First-principles data

* BeCdSSe (Pmc21): DFT (PBEsol) bulk modulus B 69 GPa